| formula | space group | system | theory | remark | formation energy [eV] |
|---|---|---|---|---|---|
| BaAg2ZnF8 | P-1, No. 2 | neutral fluorine self-interstitial, 36-atom cell, chemical potentials of the pure elements | r2SCAN | - | -1.36 |
| Bi3AsSe2 | C2/c | neutral Se vacancy (site 2 of 2), 36-atom cell, from the pure elements | PBEsol | doubtful | 0.59 |
| Ca2Pt2Pd2P3 | I-4m2 | neutral Ca-on-Pt antisite, 36-atom cell, from the pure elements | HSE06 | doubtful: it includes the strain energy of another functional's geometry | 1.37 |
| CaAg5 | F-43m, No. 216 | neutral missing silver atom (16-fold site), supercell size: 24 atoms, chemical potential limit: Ca-rich | r2SCAN | doubtful: a label or description may not fit the structure that was computed | 0.57 |
| ZrTa3Al2C2 | P3m1 | neutral Ta-on-Al antisite (next to 6 Al and 6 Ta), 32-atom cell, from the pure elements | r2SCAN+SOC | - | 1.09 |
| TaNb7 | I4/mmm | neutral Ta vacancy, 32-atom cell, Ta-rich | r2SCAN | - | 2.94 |
| Mg3PdGa2Al3 | P31m, No. 157 | neutral missing magnesium atom, 27-atom cell, chemical potentials of the pure elements | HSE06 | doubtful: it includes the strain energy of another functional's geometry | 1.44 |
| V3Pd2 | I4/mmm, No. 139 | neutral interstitial carbon atom, 25-atom cell, chemical potentials of the pure elements | HSE06 | doubtful: it includes the strain energy of another functional's geometry | -0.46 |
| CdSnGe2O7 | Imma, No. 74 | neutral tin-on-cadmium antisite defect, 44-atom cell, chemical potentials of the pure elements | MS0 | doubtful: it includes the strain energy of another functional's geometry | 1.18 |
| Ga5AlAs6 | P31m, No. 157 | neutral missing arsenic atom (site 1 of 3), 36-atom cell, chemical potentials of the pure elements | PBEsol | - | 3.19 |
| MgPt2In | I4/mmm, No. 139 | neutral missing magnesium atom, 32-atom cell, chemical potentials of the pure elements | PET-MAD-S 1.6 (machine-learned potential) | - | 1.87 |
| NbWMo14 | P4/mmm, No. 123 | neutral interstitial hydrogen atom, 32-atom cell, chemical potentials of the pure elements | r2SCAN | - | 0.54 |
| ordered Mg0.5Zn0.5O | C222, No. 21 | neutral missing magnesium atom (site 2 of 2), 24-atom cell, chemical potentials of the pure elements | LAK | doubtful: it includes the strain energy of another functional's geometry | 8.62 |
| TiNb2As | P1 | neutral Nb-on-As antisite, 32-atom cell, from the pure elements | optB88-vdW | doubtful: it includes the strain energy of another functional's geometry | 3.22 |
| V2CdBr6 | - | neutral missing bromine atom (next to 3 V) in a sheet, 27-atom cell, chemical potentials of the pure elements | HSE06 | not the ground state; doubtful: it includes the strain energy of another functional's geometry | 3.79 |
| barium disilicide | P4332, No. 212 | neutral missing silicon atom, supercell size: 48 atoms, chemical potential limit: Ba-rich | rev-vdW-DF2 | doubtful: it includes the strain energy of another functional's geometry | 0.40 |